DFT results

SiH3 adsorbed on the Mo(110) surface with 1.7 preadsorbed acetylacetonate ligands per nm², 1.75 nm² cell, acac: acetylacetonate | r²SCAN+rVV10//rev-vdW-DF2 (remark: the same calculation in rev-vdW-DF2 missed its lab check on clean surfaces; an adsorbed state may be short-lived; the search may have missed a lower arrangement of the layer; the clean surface's cell may differ in width) | change in adsorption energy from the clean surface (positive if weaker) -0.01 eV
MoOCl2 on Si-terminated Mo3Si(110) with 17.7 preadsorbed Si atoms per nm², in-plane cell area 1.35 nm² | rev-vdW-DF2 (remark: this method missed its lab check on clean surfaces; an adsorbed state may be short-lived; the search may have missed a lower arrangement of the layer) | change in adsorption energy from the clean surface (positive if weaker) 0.43 eV
Ni(CH2CHCH2)2 adsorbed on (111)-oriented, Ni/Si-terminated NiSi after prior adsorption of 5.2 Cl atoms per nm², in-plane cell area 1.16 nm² | r²SCAN+rVV10//rev-vdW-DF2 (remark: the same calculation in rev-vdW-DF2 missed its lab check on clean surfaces; the layer rearranges into a higher form than its reference, and a lower one may exist; the search may have missed a lower arrangement of the layer; it binds differently on the clean surface) | change in adsorption energy from the clean surface (positive if weaker) 1.61 eV
adsorbed C2H5 on Ru(0001) bearing 1.3 preadsorbed 1,5-cyclooctadiene (cod) molecules per nm², 1.59 nm² cell, cod: 1,5-cyclooctadiene | r²SCAN+rVV10//rev-vdW-DF2 (remark: the same calculation in rev-vdW-DF2 missed its lab check on clean surfaces; the clean surface's cell may differ in width) | change in adsorption energy from the clean surface (positive if weaker) 0.23 eV
Rh(C2H4)2(2,4-pentanedionate) adsorbed on Rh(211) with a precoverage of 5.6 Al per nm², 1.78 nm² cell, acac: acetylacetonate | r²SCAN+rVV10//rev-vdW-DF2 (remark: the same calculation in rev-vdW-DF2 missed its lab check on clean surfaces; it may split as it lands; the slab's lower magnetic state isn't used; it binds differently on the clean surface) | change in adsorption energy from the clean surface (positive if weaker) 0.25 eV
CH2OH(ads) on Ir(111) at a preadsorbed hfac coverage of 1.9 nm⁻², 1.61 nm² cell, hfac: hexafluoroacetylacetonate | r²SCAN+rVV10//rev-vdW-DF2 (remark: the same calculation in rev-vdW-DF2 missed its lab check on clean surfaces; the clean surface's cell may differ in width) | change in adsorption energy from the clean surface (positive if weaker) -0.05 eV
SiCl4* on Co–Si-terminated CoSi(100) with 1.9 preadsorbed Cp groups per nm², in-plane cell area 1.56 nm² | optB88-vdW//rev-vdW-DF2 (remark: the same calculation in rev-vdW-DF2 missed its lab check on clean surfaces; the clean surface's cell may differ in width) | change in adsorption energy from the clean surface (positive if weaker) -0.12 eV
TiI4 adsorbed on Al-terminated Al3Ti(110) precovered with 7.1 CH3 per nm², 1.4 nm² cell | RPBE//rev-vdW-DF2 (remark: the same calculation in rev-vdW-DF2 missed its lab check on clean surfaces; the layer has a lower arrangement that the search missed; the search may have missed a lower arrangement of the layer; the layer is metastable; it binds differently on the clean surface) | change in adsorption energy from the clean surface (positive if weaker) 1.27 eV